Simulation summary

DFT-PBE run on La₂Mn₂Ni [Cmce, No. 64] finished: energy of formation = 0.1 eV per atom
r²SCAN+rVV10 run on Ti3AlC2 [P63/mmc] (remark: doubtful: it includes the strain energy of another functional's geometry) finished: energy of formation = -0.9 eV per atom
r²SCAN+rVV10 run on Sr₂ZrTiO₆ [P4mm, No. 99] (remark: doubtful: it includes the strain energy of another functional's geometry) finished: energy of formation = -3.6 eV per atom
PET-OMat-S (machine-learned potential) run on RhCu [P6̄m2, No. 187] finished: energy of formation = 0.1 eV per atom